DFT results

clean (0001) surface of hexagonal La2O3, surface O atom (bonded to 3 La, and to Si of the adsorbate; 0.5 Å above the adsorbate-free surface's top heavy atom) beside reacted SiH2Cl2 (split into ClH2Si (on La and O) and Cl (on La)), θ = 0.83 nm⁻²; PBEsol ΔSCF on r2SCAN+rVV10 geometries (remark: its lab check passed, but had no case like this; other products may be lower; a little less sure, as it converged slowly); O 1s binding energy (referenced to the vacuum level of the adsorbate-free surface, calibrated to one measured line) 535.58 eV
low quartz SiO2(10-10) with 7.6 vicinal hydroxyls per nm², O atom (bonded to O and Si of the surface) of adsorbed atomic O, θ = 0.76 nm⁻²; r2SCAN ΔSCF on r2SCAN+rVV10 geometries (remark: its lab check passed, but had no case like this; at best metastable, as a reacted form is lower; a bond of the surface opens; less sure, as electrons probably drifted into a level that the hole pulls down); O 1s binding energy (referenced to the vacuum level of the adsorbate-free surface, calibrated to one measured line) 539.19 eV; O 1s core-level shift with respect to the substrate line 1.08 eV; O 1s final-state shift vs. the substrate line -0.33 eV
a-Al2O3 with Pt(111) top and bottom electrodes, O atom (bonded to 2 Al at 1.74 to 1.75 Å and 1 Pt at 2.07 Å; 1.9 Å into the amorphous Al2O3 from the electrode's outer plane) in a stack; LAK ΔSCF on r2SCAN geometries (remark: atoms' shifts narrowly missed their lab check; one small model of the interface; the oxide's binding energies are probably too high); Fermi-level-referenced O 1s binding energy (calibrated with one measured line) 529.58 eV
bare Cu(111), O atom (bonded to C and Si) of intact adsorbed SiMe(OMe)3, coverage 1.14 per nm²; RPBE ΔSCF on r2SCAN+rVV10 geometries (remark: its lab check passed, but had no case like this; the hole is probably overscreened in this small cell; a charge-transfer final state, so the main line may lie higher); O 1s BE (vs. EF, one-point calibration to experiment) 533.26 eV
a-Si3N4 terminated by F (4.3 nm⁻²) and NH (4.3 nm⁻²), O atom (bonded to H and C, and to Si of the surface; donating an H bond to N) of intact adsorbed EtOH, θ = 0.86 nm⁻²; HSE06 ΔSCF on r2SCAN+rVV10 geometries (remark: its lab check passed, but had no case like this; one small patch, and a learned potential made the glass; the surface is metastable, as it has a lower form); O 1s binding energy (referenced to the vacuum level of the adsorbate-free surface, calibrated to one measured line) 538.72 eV
bare GaN(10-10), O atom (bonded to H and C; donating an H bond to N) of intact adsorbed HCOOH, coverage 1.01 per nm²; r2SCAN ΔSCF on r2SCAN+rVV10 geometries (remark: its lab check passed, but had no case like this; at best metastable, as a reacted form is lower); O 1s binding energy (referenced to the vacuum level of the adsorbate-free surface, calibrated to one measured line) 536.87 eV
hydroxylated β-Ga2O3(010) surface with 5.8 terminal and 5.8 bridging OH groups per nm², surface O atom (bonded to 2 Ga, and to Zr of the adsorbate; 1.7 Å below the adsorbate-free surface's top heavy atom) beside the adsorbed product of the step O-H* + ZrCl4 → O-ZrCl3* + HCl, θ = 0.73 nm⁻²; PBEsol ΔSCF on r2SCAN+rVV10 geometries (remark: its lab check passed, but had no case like this; the product may have lower forms); O 1s binding energy (referenced to the vacuum level of the adsorbate-free surface, calibrated to one measured line) 535.85 eV; O 1s core-level shift with respect to the substrate line 0.08 eV
bare anatase TiO2(101), O atom (bonded to Ru, and to Ti of the surface; one of 2 alike) of intact adsorbed RuO4, coverage 0.86 per nm²; r2SCAN ΔSCF on r2SCAN+rVV10 geometries (remark: its lab check passed, but had no case like this; less sure, as electrons probably drifted into a level that the hole pulls down); O 1s binding energy (referenced to the vacuum level of the adsorbate-free surface, calibrated to one measured line) 538.02 eV; O 1s core-level shift with respect to the substrate line 2.44 eV; O 1s final-state shift vs. the substrate line -0.27 eV